r²SCAN+rVV10 gives polar o-Hf₀.₅Zr₀.₅O₂ with 3.12% of the cations replaced by Sr and 1.56% of the O sites left vacant as compensation ((111) film, +1% biaxial strain, one Zr₁₆Hf₁₅SrO₆₃ SQS) a mean bond length of Sr of 2.448 Å.
r²SCAN+rVV10 gives Ruddlesden-Popper Sr5Ti4O13 with 2 La for Sr and 2 Al for Ti in 2 formula units (lowest arrangement found, stress-free, space group P-1) (remark: not checked against measurements; its symmetry isn't settled) a mean bond length of Sr of 2.698 Å, a shortest bond of Sr of 2.477 Å, an effective coordination number of Sr of 10.3, a largest displacement of Sr from its ideal site of 0.05 Å, a mean bond length of La of 2.679 Å and a shortest bond of La of 2.575 Å.
r²SCAN+rVV10 predicts that perovskite SrZrO3 with 1 Zn for Zr and 2 La for Sr in 8 formula units (lowest arrangement found, stress-free, space group P1) (remark: not checked against measurements) has a mean bond length of Sr of 2.652 Å, a shortest bond of Sr of 2.457 Å, an effective coordination number of Sr of 7.4, a largest displacement of Sr from its ideal site of 0.31 Å, a mean bond length of La of 2.551 Å and a shortest bond of La of 2.363 Å.
r²SCAN+rVV10 gives defective SrZrO₃ in the perovskite structure with 1 O vacancy and 1 Zr-site Mg per 8 f.u. (most stable of the configurations tested, unstressed, P1 space group) (remark: not checked against measurements) a mean bond length of Sr of 2.670 Å, a shortest bond of Sr of 2.488 Å, an effective coordination number of Sr of 7.5, a largest displacement of Sr from its ideal site of 0.22 Å, a mean bond length of Zr of 2.085 Å and a shortest bond of Zr of 1.899 Å.